Calculated properties

CsNaSe in P4$_{2}$/mmc by DFT-r2SCAN => formation energy per atom -1.1 eV per atom
BaAl in Pm-3m by DFT-PBEsol => compression modulus 26 GPa
CoGe$_{2}$ in Cmce, (100)-plane biaxial strain: -1.5% by DFT-PBEsol (remark: without LO-TO splitting) => top zone-centre optical mode 307 cm-1
Sc3TaO in Pm-3m by N12-SX => average DOS within approximately ±0.2 eV of the Fermi level 0.974 states/eV per atom